DFT results

compound	symmetry	system	theory	remark	result
H-covered diamond(111)	-	neutral N atom on C's site, periodic cell with a 0.88 nm² cross section	r2SCAN+rVV10	a carrier lies partly on the slab's underside; a state is metallic, and so sensitive to the k-mesh	mean length of the N atom's bonds to the host (in the top atomic layer) 1.54 Å; mean length of the N atom's bonds to the host (in the fourth atomic layer) 1.56 Å; mean length of the N atom's bonds to the host (in the eighth atomic layer) 1.56 Å
4H-SiC	P63mc	C on Si's site next to N on C's site, in its lowest form at each charge	DFT (r2SCAN)	not checked against measurements	relaxation volume (charge -1, Fermi level at the valence band top) -7.0 Å³; relaxation volume (charge -1, Fermi level at the conduction band bottom) -7.4 Å³; slope of the formation energy with tensile biaxial strain in the (001) plane (charge -1, Fermi level at the valence band top) 135 meV/%; slope of the formation energy with tensile strain under uniaxial stress along [100] (charge -1, Fermi level at the valence band top, minimum over orientations) -9 meV/%; slope of the formation energy with tensile strain under uniaxial stress along [100] (charge -1, Fermi level at the valence band top, maximum over orientations) 180 meV/%